Crystal, Space group, Theory, Remark, Energy relative to the composition-weighted average of Cs2NaLaCl6 and Cs2NaLaBr6 in their I4/mmm forms [meV atom⁻¹]
Cs2NaLaBr2Cl4, I4/mmm, DFT-PBEsol, doubtful: the cell and its end members may not have kept one structure, 1.673